DFT results

Compound	Space group	System	Theory	Remark	Computed band-gap energy [eV]	lab value
Mg2Ge2PBi3	C2	+6.75% shear strain between [001] and [010]	r2SCAN	doubtful: the gap is so narrow that the bands may be crossed or inverted	0.13	-
ReO3-type WO3	-	+3.6% biaxial strain in the (111) plane	DD-PBE0	-	1.35	unstrained WO3 (γ, monoclinic I): band gap 2.6 eV (298 K)
orthorhombic SiSe2	Ibam	-	HSE06+D3(BJ)	-	2.67	SiSe2 (phase not stated): band gap 2.4 eV
HfAl7	Fm-3m	-	HSE06	-	0.00	-